First-principles data

methylated silica glass (SiCOH) with three Si atoms for every two methyl groups (simulation cell Si27C18O45H54), reaction Si-O + H2S → Si-SH + H-O of one molecule with one Si-O bond, at one 1.64 Å bond picked for a low product, with the attacked Si bonded to 3 O and 1 C, and the leaving O to 2 Si at an angle of 134° to the bond, with the molecule beside it, before it reacts / r2SCAN+rVV10 (remark: the glass is a bond-switching model) / r(Si_attacked–O_leaving): 1.63 Å / Si···S separation of the attacked centre and the guest molecule's S: 4.23 Å / interatomic distance between the reacting molecule's S and the migrating H: 1.34 Å / distance between the leaving O and the transferred H: 2.60 Å
vitreous SiO2, reaction Si-O + HBr → Si-Br + H-O of one molecule with one Si-O bond, unreacted molecule beside one Si–O bond (1.63 Å, chosen for a low saddle-point energy), Si under attack 4-fold coordinated by O, leaving O 2-fold by Si at 122° to the bond / r2SCAN+rVV10 (remark: a learned potential made the glass) / r(Si_attacked–O_leaving): 1.64 Å / Si···Br separation of the attacked centre and the guest molecule's Br: 4.01 Å / interatomic distance between the reacting molecule's Br and the migrating H: 1.43 Å / distance between the leaving O and the transferred H: 2.63 Å
amorphous Si2N2O, reaction Si-O + H2O → Si-OH + H-O of one molecule with one Si-O bond, at one 1.64 Å bond picked as typical, with the attacked Si bonded to 1 O and 3 N, and the leaving O to 2 Si at an angle of 128° to the bond, in the product / r2SCAN+rVV10 (remark: a learned potential made the glass; other bonds change too; the attacked bond doesn't fully break) / r(Si_attacked–O_leaving): 1.83 Å / Si···O separation of the attacked centre and the guest molecule's O: 1.77 Å / interatomic distance between the reacting molecule's O and the migrating H: 3.04 Å / distance between the leaving O and the transferred H: 0.97 Å